First-principles data

With HSE06 on r²SCAN geometries, we obtain for a Ga atom (bonded to 4 O; 3.25 Å from the defect) at interstitial H (charge -1; as a hydroxyl; nearest metals In at 2.4 Å, Ga at 2.4 Å, Ga at 2.5 Å, Ga at 2.8 Å and Ga at 3.1 Å) in amorphous In-Ga oxide (In:Ga = 1:1) (remark: such values missed their lab check; a learned potential made the glass; it may ionize in a larger cell; metals trap two of the electrons, and in HSE06 such forms are almost never as stable as charge +1) a ⁷¹Ga NMR quadrupolar coupling parameter C_Q of 19.0 MHz.
With DFT (PBEsol), we obtain for 6-atom Nb cluster on clean Si(100), p(2×2) asymmetric-dimer reconstruction (lowest form found, unreacted with the surface) (remark: the same calculation in r2SCAN+rVV10 missed its lab check; an atom lies within the surface; the intact adatom is only metastable; rests on an intact structure that is metastable against reacting with the surface; the flat form isn't level) an Eb/n relative to isolated adatoms (positive = attractive) of 0.38 eV.
Calculations on interstitial O near the interface of amorphous HfO2 on amorphous InGa3Zn2O8 (0.1 Å into the amorphous HfO2 from interface 2, bonded to 1 Hf + 2 O at charge +2, bonded to 2 Hf + 1 In at charge -2) with HISS (remark: one site in one model; a metastable level in HSE06; the same calculation in HSE06 missed its lab check) yield a (0/-1) charge transition level above the a-InGa3Zn2O8 VBM of 2.91 eV.
With ωB97M-V//ωB97X-D3(BJ), we obtain for the homogeneous gas-phase ligand metathesis WBr5 + SiH3N(CH3)2 → W(N(CH3)2)Br4 + SiH3Br (remark: not checked against measurements; strong spin-orbit coupling is left out) a molar reaction enthalpy ΔrH at T = 298 K of -76.0 kJ/mol, a free enthalpy of reaction ΔrG at 100 °C and 1 bar of -73.1 kJ/mol, a free enthalpy of reaction ΔrG at 200 °C and 1 bar of -72.0 kJ/mol, a free enthalpy of reaction ΔrG at 300 °C and 1 bar of -71.0 kJ/mol and a free enthalpy of reaction ΔrG at 400 °C and 1 bar of -69.9 kJ/mol.
Calculations on Zn solute at the Σ9(114)[1-10] STGB in bcc W (one solute atom per 0.85 nm²) with r2SCAN meta-GGA (remark: only its sign was checked against measurements) yield an effect of solute on work of separation, per solute atom, Rice-Wang (positive = cohesion-enhancing, negative = embrittling), ground-state solute site on either fracture surface of -1.60 eV and a work of separation with solute minus that without, per area (solute at the most stable site of either fracture surface) of -0.30 J m⁻².
With HSE06 on r²SCAN+rVV10 geometries, we obtain for polar orthorhombic (Pca21) ZrO2 with Nd on 6.25% of the cation sites and compensating vacancies on 1.56% of the O sites ((001) film at +2% biaxial strain, one quasi-random Zr30Nd2O63 cell, uniform polarization reversal through the tetragonal structure) (remark: not checked against measurements; the band's highest image may be no saddle; the tetragonal structure is distorted) a transition-state energy for polarization switching, relative to the initial polar state of 30.4 meV per formula unit.
With rev-vdW-DF2, we obtain for an ordered monolayer of the phosphonic acid C2H7O3P (R-PO(OH)2 → RPO3H* + H*, R = ethyl, H* on a surface anion) on bare (10-10) surface of GaN (3.04 molecules per nm², 1 per cell) (remark: this kind of calculation missed its lab check; such changes were mostly too negative; protons moved, so the layer isn't quite the equation's product) a coating-induced work function change Δφ from the vacuum level shift under flat-band conditions of 0.32 eV.
With PBE0-D3(BJ)/SMD//B3LYP-D4, we obtain for the aqueous-phase reaction of HF plus H3PO4 with the low-k SiCOH model cluster Si(CH3)(OH)2–OSi(OH)3 that breaks the Si–O bond (3 further explicit waters, etchant at 1 mol/L, its parts already together, associative path) (remark: this method missed its lab check; in ωB97M-V/SMD it lies below a neighboring minimum, so is no barrier from that side) a G(TS2) − G(separated reactants) for Si–O bond breaking with H transfer at 25 °C of 48.2 kJ/mol.
With r²SCAN+rVV10, we obtain for 2-atom rhenium cluster on the (111) surface of silver (lowest flat-lying form) a smallest Re-Re separation within the cluster of 2.16 angstrom, a shortest distance to a surface Ag atom of 2.71 angstrom, a net Bader charge of the cluster of 0.26 e, a net Hirshfeld spin moment of the cluster of 0.4 μB and a cluster/support interaction energy with the isolated cluster kept at its adsorbed geometry (positive for attraction) of 4.12 eV.
Calculations on gaseous AlMe2(CH2tBu) (name: dimethyl(neopentyl)aluminium) with binary-encounter-Bethe (BEB) theory on G0W0 levels//ωB97X-D3(BJ) (remark: this method missed its lab check) yield a maximum total electron-impact ionization cross section of 24.9 Å².
With r²SCAN ΔSCF, we obtain for a Zn atom (neighbours O at 1.91, 1.93 and 1.94 Å; nearest metal Zn at 3.14 Å; 2.66 Å from the defect) at an O vacancy (charge +2; the missing O was bonded to 3 In and 1 Zn; nearest metals In at 2.2 Å, In at 2.4 Å, Zn at 2.7 Å, In at 2.7 Å and Zn at 2.9 Å) in a-InGaZnO (In:Ga:Zn = 3:1:1) (remark: not checked against measurements; a learned potential made the glass; without the cell's charged background, about 0.2 eV higher per unit of positive charge) a Zn 2p core-level binding energy shift relative to the Zn average in the defect-free film of 0.70 eV.
Calculations on the recoil ejection of O from the surface of fluorinated monoclinic HfO2(-111), with 18.3 F per nm² (kick 50° from the outward normal at a random open azimuth to the O atom, which has 3 O-Hf bonds to the surface and lies 1.84 Å below the highest atom, 1.31 nm² cell at 0 K) with RPBE on r²SCAN geometries (remark: not checked against measurements) yield an energy cost of removing a neutral oxygen atom with all atomic positions fixed of 9.03 eV.
With r²SCAN ΔSCF on r²SCAN+rVV10 geometries, we obtain for a surface O atom (bonded to 2 Al, and to Ga of the adsorbate; level with the adsorbate-free surface's top heavy atom; one of 2 alike) beside the adsorbed product of the step O-H* + O-GaEt2* → (O)2GaEt* + C2H6 (earlier: GaEt3 binds at O-H and loses Et as C2H6) on hydroxylated α-Al2O3(0001), with 15.3 bridging OH per nm² (coverage 0.73 per nm²) (remark: its lab check passed, but had no case like this; the product may have lower forms) an O 1s core ionization energy (relative to the vacuum level of the surface with no adsorbate, calibrated using one experimental peak) of 533.82 eV, an O 1s core-level shift with respect to the substrate line of -0.42 eV, an O 1s initial-state shift vs. the substrate line of -0.63 eV and a final-state term of ΔEB(O 1s) relative to the substrate peak of 0.21 eV.
With PBEsol on r²SCAN geometries, we obtain for an Ag atom inserted into amorphous Ru50Ti50 (relaxed from the largest voids, mean over sites) (remark: not checked against measurements; a learned potential made the glass; the glass settled further at some sites) an E_sol (ref. bulk Ag) of 1.06 eV.
With rev-vdW-DF2//r²SCAN+rVV10, we obtain for the reaction O-W(NtBu)2(NMe2)* + H → O-W(NtBu)2* + HNMe2 (ligand's removal by a hydrogen atom; following O-H* + W(NtBu)2(NMe2)2 → O-W(NtBu)2(NMe2)* + HNMe2; the grafted W is bonded to one O of the surface) on hydroxylated α-cristobalite SiO2(101) (single silanols, 4.9 OH/nm²) (1.63 nm² cell) (remark: not checked against measurements) a net energy change from isolated reactants to isolated products of -0.27 eV, a relative energy of the adsorbed product state before desorption (separated reactants = 0) of -1.67 eV and a ΔE for desorption of the volatile product of 1.39 eV.
With DFT-LDA, we obtain for the perovskite phase of PbTiO3 ((111) film at 0% biaxial strain, space group Cm, pseudocubic axes a ≤ b ≤ c, single domain at 0 K and fixed strain) (remark: the same calculation in r2SCAN+rVV10 missed its lab check; the field probably drives it into or near another form; the cell is polar, so this may be a frozen ferroelectric's response) a secant permittivity along the film normal between ±1 MV/cm of 280, a change in out-of-plane polarization from 0 to 1 MV/cm, for the stiffer sign of the field of 12.88 μC/cm2 and an out-of-plane energy storage density at 1 MV/cm (stiffer polarity) of 5.56 J/cm³.
Calculations on a lone Pd ad-atom directly on NiAl(110), with no layer in between with r²SCAN+rVV10 yield a closest Al separation at the diffusion saddle point (lowest-barrier hop) of 2.32 angstrom, an adatom height at the transition state of the easiest hop, relative to the clean surface's outermost atom of 1.74 angstrom, a net atomic charge from Bader analysis at the saddle of the easiest hop of -0.71 e and an abs(μ_spin) on the adatom (Hirshfeld, easiest-hop saddle) of 0.00 μB.
With r2SCAN meta-GGA, we obtain for (0001) cleavage with Ta replacing Ru atoms at the fracture plane in ruthenium (Ru) (#194) (15.79 Ta per nm² or 1 per primitive cell of the plane, neutral cell, cut between atomic planes 2.13 Å apart) (remark: may be of another magnetic state) a tensile stress across the cleavage plane when rigidly opened by 0.25 Å of 29.2 GPa, a tensile stress across the cleavage plane when rigidly opened by 0.45 Å of 37.7 GPa, a tensile stress across the cleavage plane when rigidly opened by 0.57 Å of 38.8 GPa, a tensile stress across the cleavage plane when rigidly opened by 0.65 Å of 38.5 GPa, a tensile stress across the cleavage plane when rigidly opened by 0.9 Å of 34.1 GPa and a tensile stress across the cleavage plane when rigidly opened by 1.4 Å of 21.3 GPa.
Calculations on the homogeneous gas-phase protolytic reaction between SiCl3F and HF producing SiCl2F2 and HCl with PW6B95-D3(BJ)//ωB97X-D3(BJ) (remark: the same calculation in ωB97M-V missed its lab check on activation energies) yield an enthalpy of the singlet transition state relative to the separated reactants at 298 K of 111.2 kJ/mol.
With DD-PBE0 on HSE06 geometries, we obtain for a complex of a substitutional Nb impurity at the Zr site and a substitutional Ga impurity at the Zr site in m-zirconia (charge +1, spin 1/2, about C1 symmetry, nucleus: Zr with 7 O at 2.04 to 2.31 Å, 2.31 Å from the atom with the most spin) (remark: a lower, rearranged state exists; the isotropic part is numerically unsure by about 3 MHz; the isotropic part lacks core polarization) an a_iso(⁹¹Zr) of 9.31 MHz.
Calculations on an Ag atom inserted into amorphous Ta2O5 (charge +2, Fermi level at mid-gap, mean over cells' lowest sites) with r²SCAN+rVV10 on r²SCAN geometries (remark: not checked against measurements; a learned potential made the glass) yield an E_sol (ref. bulk Ag) of 1.36 eV and a solution energy relative to an isolated Ag atom of -1.81 eV.
Calculations on the gas-phase reaction AlH2Me → AlH + CH4 with transition-state theory on ωB97M-V//PBE0-D3(BJ) (remark: not checked against measurements) yield a log10 of the first-order rate coefficient at the high-pressure limit, in s⁻¹, at 200 °C of -21.3, a log10 of the first-order rate coefficient at the high-pressure limit, in s⁻¹, at 300 °C of -15.2 and a log10 of the first-order rate coefficient at the high-pressure limit, in s⁻¹, at 400 °C of -10.9.
Calculations on an O atom (bonded to 4 In at 2.07 to 2.23 Å) in amorphous In-Zn-O with In:Zn = 5:1 (defect-free, quenched sample 4) with r²SCAN with semicore states (remark: such values missed their lab check; a learned potential made the glass) yield a NQCC C_Q for ¹⁷O of -2.99 MHz.
With HSE06 hybrid DFT, we obtain for an In vacancy near the Al2O3/cation-terminated In0.5Ga0.5As(001) interface (9.3 Å into the In0.5Ga0.5As from interface 2, the lower cation-terminated (001) face of In0.5Ga0.5As against Al2O3, at a site bonded to 4 As, Fermi level at the VBM of In0.5Ga0.5As, against tetragonal In) (remark: one site in one model; the defect moves or rebonds away from this site; a hybrid's energy for a metal is a doubtful reference; not checked against measurements) a formation energy, charge state +3 of 2.73 eV, a formation energy, charge state +2 of 3.14 eV and a formation energy, charge state +1 of 2.95 eV.
Calculations on the reaction HCl(g) → Cl(surface) + 1/2 H2(g) on Pd(100) slab, initially bare, with Cl surface coverage of 9.9 atoms per square nanometre (1.21 nm² cell) with RPBE//r²SCAN+rVV10 (remark: r2SCAN+rVV10 missed its lab check; its electronic state is in doubt; r2SCAN+rVV10's magnetism here may be an artefact) yield a cumulative average reaction energy up to this coverage, starting from zero of 0.12 eV.
Calculations on a substitutional Co impurity at the Ti site in tetragonal strontium titanate (#140) (charge 0, spin 1/2, about C1 symmetry, nucleus: Sr with 12 O at 2.68 to 2.83 Å, 3.33 Å from the atom with the most spin) with PBEsol on HSE06 geometries (remark: some of the distortion may be the host's own) yield an electric quadrupole coupling constant of strontium-87 of -4.19 MHz and a spin-up minus spin-down electron count in the atom's Voronoi cell of 0.002 electrons.
With r2SCAN meta-GGA, we obtain for P42/nmc tetragonal Hf0.5Zr0.5O2 containing 6.25% strontium and 6.25% tungsten on the metal sites (stress-free, one quasi-random Hf14Zr14Sr2W2O64 cell) (remark: not checked against measurements; the tetragonal cell is distorted, and is tetragonal only on average) a smallest of the three pseudocubic lattice parameters of 5.104 angstrom, an intermediate pseudo-cubic cell parameter of 5.116 angstrom and a longest pseudocubic lattice parameter of 5.310 angstrom.
With harmonic transition-state theory on rev-vdW-DF2, we obtain for the reaction Co(Me-amd)* + O* → Co* + CH3NC(CH3)(O)NCH3* on Co(0001) (Me-amd: N,N'-dimethylacetamidinate) (remark: this method missed its lab check on barriers) a log10 of the forward rate constant in s⁻¹ at 200 °C, per site at unit coverages of -5.3, a log10 of the forward rate constant in s⁻¹ at 300 °C, per site at unit coverages of -2.2, a log10 of the forward rate constant in s⁻¹ at 400 °C, per site at unit coverages of 0.0 and a log10 of the backward rate constant in site⁻¹ s⁻¹ at 300 °C and unit coverages of 9.9.
Calculations on the aqueous cleavage of the Al-P bond of Al(OH)2(H2O)-PH2 (a cluster model of AlP) by HF (3 further explicit waters, etchant at 1 mol/L, a path on which the metal first binds the new group) with ωB97M-V/C-PCM//B3LYP-D4 (remark: this method missed its lab check; the metal has fewer neighbors than in many solids, so may react far more easily than its film; the metal may hold too few waters; ωB97M-V's barriers on metals are below measured ones) yield a ΔG‡(25 °C, largest rise from reactants or any earlier minimum) of 41.3 kJ/mol and a common logarithm of the transition-state theory (TST) rate per bond per second in 1 molar etchant at 25 °C of 5.6.
With HSE06 ΔSCF on r²SCAN geometries, we obtain for an O atom (neighbours Ga at 1.81 Å (which has 4 O), Zn at 2.01 Å (3 O), In at 2.43 Å (6 O), In at 2.51 Å (6 O); 3.15 Å from the defect) at an O vacancy (charge 0; the missing O was bonded to 3 In and 1 Zn; nearest metals In at 1.7 Å, Zn at 1.8 Å, In at 2.1 Å, In at 2.6 Å and Zn at 3.5 Å) in amorphous In-Ga-Zn oxide (In:Ga:Zn = 2:1:2) (remark: not checked against measurements; a learned potential made the glass) an O 1s core-level binding energy shift relative to the O average in the defect-free film of 0.17 eV.
With rev-vdW-DF2, we obtain for the surface reaction SiH2I2(ad) → SiHI2(ad) + H(ad) on the Si termination of C54-TiSi2(111) in the presence of 15.4 preadsorbed F atoms per nm² (1.36 nm² cell) (remark: the layer has a lower arrangement that the search missed; the surface itself rearranges; counts from the reactant's rearranged layer; the top may be too high, as its layer is in a higher form than the reactant's; may include a further rebuilding of the surface) a breaking Si-H bond distance at the TS of 2.87 angstrom, an absolute value of the transition-state imaginary frequency, frozen slab of 479 cm-1, a q_Bader(ads) at the TS of -0.14 e and a zero-point energy contribution to the forward activation barrier of -0.09 eV.
With optB88-vdW//rev-vdW-DF2, we obtain for the H adatom on Al/Rh-terminated RhAl(110) at an initial O coverage of 8.9 nm⁻² (1.01 nm² cell) (remark: the same calculation in rev-vdW-DF2 missed its lab check on clean surfaces; the surface itself rearranges; may include a further rebuilding of the surface) an energy of formation from H2(g) of -0.24 eV and a ΔE_ads relative to the clean surface (positive = weaker adsorption) of 0.20 eV.